Calculated properties

r2SCAN run on titanium indium nitride Ti₃InN (space group Pmmm, No. 47) finished: energy of formation = -1.0 eV/atom